Cs₂TlSn₂Br₇ [I4/mmm, tetragonal]
functional: r²SCAN+rVV10
electric field gradient Vzz at Sn: -0.60 ×10²¹ V/m²
EFG asymmetry parameter η at the Sn site: 0.00

Hf₂ZrPd₄As₄ [Pm, monoclinic]
functional: DFT (r2SCAN)
electric field gradient Vzz at Zr: -2.90 ×10²¹ V/m²
EFG asymmetry parameter η at the Zr site: 0.07
unsigned quadrupole coupling constant (QCC) of Zr: 12.3 MHz
highest pure quadrupole resonance frequency of zirconium: 3.70 MHz

Sr₂Cu₄SnGe₃ [P4̄m2, tetragonal]
functional: DFT (r2SCAN)
electric field gradient Vzz at Sr: 2.35 ×10²¹ V/m²
EFG asymmetry parameter η at the Sr site: 0.21
unsigned quadrupole coupling constant (QCC) of Sr: 17.3 MHz
highest pure quadrupole resonance frequency of strontium: 2.88 MHz
electric field gradient Vzz at Sn: -18.4 ×10²¹ V/m²
EFG asymmetry parameter η at the Sn site: 0.00

Rb₂TlSbCl₆ [P2₁/c, monoclinic]
functional: r²SCAN+rVV10
electric field gradient Vzz at Sb: 1.00 ×10²¹ V/m²
EFG asymmetry parameter η at the Sb site: 0.78
unsigned quadrupole coupling constant (QCC) of Sb: 13.1 MHz
highest pure quadrupole resonance frequency of antimony: 3.60 MHz

C10H8Cl2N2S2Si [P-1]
functional: r²SCAN+rVV10
electric field gradient Vzz at Si: -1.80 ×10²¹ V/m²
EFG asymmetry parameter η at the Si site: 0.21

Cs₂SeBr₄Cl₂ [I4/mmm, tetragonal]
functional: r²SCAN+rVV10
electric field gradient Vzz at Cs: -0.86 ×10²¹ V/m²
EFG asymmetry parameter η at the Cs site: 0.00
unsigned quadrupole coupling constant (QCC) of Cs: 0.071 MHz
highest pure quadrupole resonance frequency of cesium: 0.015 MHz
electric field gradient Vzz at Se: 8.42 ×10²¹ V/m²
EFG asymmetry parameter η at the Se site: 0.00

YTi₄N₆ [Cmcm, orthorhombic]
functional: DFT (r2SCAN)
electric field gradient Vzz at Y: 7.12 ×10²¹ V/m²
EFG asymmetry parameter η at the Y site: 0.01

TaMoIr₆ [P6̄m2, hexagonal]
functional: DFT (r2SCAN)
electric field gradient Vzz at Ta: -7.14 ×10²¹ V/m²
EFG asymmetry parameter η at the Ta site: 0.00
unsigned quadrupole coupling constant (QCC) of Ta: 547 MHz
highest pure quadrupole resonance frequency of tantalum: 117 MHz
electric field gradient Vzz at Mo: -2.41 ×10²¹ V/m²
EFG asymmetry parameter η at the Mo site: 0.00

tetragonal holmium pyrogermanate
functional: DFT (r2SCAN)
electric field gradient Vzz at Ge: -8.31 ×10²¹ V/m²
EFG asymmetry parameter η at the Ge site: 0.50
unsigned quadrupole coupling constant (QCC) of Ge: 39.4 MHz
highest pure quadrupole resonance frequency of germanium: 6.43 MHz

Ba₂In [Pnma, orthorhombic]
functional: DFT (r2SCAN)
electric field gradient Vzz at In: 5.87 ×10²¹ V/m²
EFG asymmetry parameter η at the In site: 0.75
unsigned quadrupole coupling constant (QCC) of In: 110 MHz
highest pure quadrupole resonance frequency of indium: 17.4 MHz

Ca₂Ni₄PtAs₃ [P4̄m2, tetragonal]
functional: DFT (r2SCAN)
electric field gradient Vzz at Ca: -0.66 ×10²¹ V/m²
EFG asymmetry parameter η at the Ca site: 0.56
unsigned quadrupole coupling constant (QCC) of Ca: 0.649 MHz
highest pure quadrupole resonance frequency of calcium: 0.134 MHz

Sc3Ni2 [R-3]
functional: DFT (r2SCAN)
electric field gradient Vzz at Ni: -5.43 ×10²¹ V/m²
EFG asymmetry parameter η at the Ni site: 0.40
unsigned quadrupole coupling constant (QCC) of Ni: 21.3 MHz
highest pure quadrupole resonance frequency of nickel: 10.9 MHz

TiRhPtZn [I4̄m2, tetragonal]
functional: DFT (r2SCAN)
electric field gradient Vzz at Zn: -1.02 ×10²¹ V/m²
EFG asymmetry parameter η at the Zn site: 0.00
unsigned quadrupole coupling constant (QCC) of Zn: 3.02 MHz
highest pure quadrupole resonance frequency of zinc: 0.905 MHz

CdZn(SCN)4 [I-4]
functional: DFT (r2SCAN)
electric field gradient Vzz at C: -3.18 ×10²¹ V/m²
EFG asymmetry parameter η at the C site: 0.03
electric field gradient Vzz at N: -2.55 ×10²¹ V/m²
EFG asymmetry parameter η at the N site: 0.64
unsigned quadrupole coupling constant (QCC) of N: 1.26 MHz
highest pure quadrupole resonance frequency of nitrogen: 1.14 MHz

NbWMo6 [P4/mmm]
functional: DFT (r2SCAN)
electric field gradient Vzz at Nb: 0.68 ×10²¹ V/m²
EFG asymmetry parameter η at the Nb site: 0.00
unsigned quadrupole coupling constant (QCC) of Nb: 5.26 MHz
highest pure quadrupole resonance frequency of niobium: 0.876 MHz
electric field gradient Vzz at W: -2.20 ×10²¹ V/m²
EFG asymmetry parameter η at the W site: 0.00

KCuAm₂S₄ [Cmcm, orthorhombic]
functional: DFT (r2SCAN)
electric field gradient Vzz at K: -0.49 ×10²¹ V/m²
EFG asymmetry parameter η at the K site: 0.56
unsigned quadrupole coupling constant (QCC) of K: 0.712 MHz
highest pure quadrupole resonance frequency of potassium: 0.374 MHz
electric field gradient Vzz at Cu: -1.65 ×10²¹ V/m²
EFG asymmetry parameter η at the Cu site: 0.94